Simulation summary

Ba₇AgGa₅Se₁₅ (P31c, #159) by r2SCAN+rVV10 => volume 29.0 Å³/atom
YNi4Ru (Cmmm) by r²SCAN => shear modulus 70 GPa, Young's modulus 184 GPa
Re23OsAl24Si24 (Amm2) by r²SCAN => shear modulus 172 GPa, Young's modulus 413 GPa
CsRbAg2PdTe3 (Pbcm) by r2SCAN+rVV10 => density 5.82 g/cm³, energy above competing phases 83 meV/atom, cohesive energy 3.09 eV/atom, states at Fermi level 0.25 per eV per atom
NaGeSiN3 (Cc) by G0W0 from r2SCAN => calculated band gap by G0W0 5.52 eV
ScNi₁₄Si (P4/mmm, #123), (101) slab by r²SCAN (remark: on the ScNi7 side of (101), with the saddle 0.29 eV below the gas) => barrier to splitting gaseous NH3 in r2SCAN 0.00 eV
Ti7O6N2 (Fm-3m) by r²SCAN => shear modulus 119 GPa, Young's modulus 304 GPa
MgCr₅S₈ (I-4m2, #119) by r²SCAN => energy of formation -1.11 eV/atom